DFT results

* cubic CmO2 (3 1 1) (Fm-3m), t_film = 9.7 Å: PBEsol+SOC surface energy 1.36 J/m²
* cubic SrTl (1 1 0) (Pm-3m), t_film = 17.0 Å: PBEsol+D3(BJ) density of states within about 0.2 eV of the Fermi level 0.700 states/eV per atom
* orthorhombic Co3PdZr2Si4 (C222): AM05 (remark: doubtful: it includes the strain energy of another functional's geometry) energy of mixing from Co2ZrSi2 and Pd2ZrSi2 in the I4/mmm structure 25.46 meV/atom
* ZrTiNb2N4 (P3m1), (11-20) surface, 7.5 Å film: MS-B86bl work function 3.59 eV